Simulation summary

According to LAK on r2SCAN geometries, an In atom (bonded to 5 O; to 6 O without the defect; 2.61 Å from the defect) at an O vacancy (charge +2; the missing O was bonded to 2 In, 1 Ga and 1 Zn; nearest metals Zn at 1.9 Å, Ga at 2.0 Å, In at 2.4 Å, In at 2.6 Å and Ga at 3.3 Å) in amorphous InGaZnO_x (In/Ga/Zn molar ratio 2/1/2) (remark: such values missed their lab check, which had only other elements; a learned potential made the glass) has a C_Q(¹¹⁵In) of -256 MHz.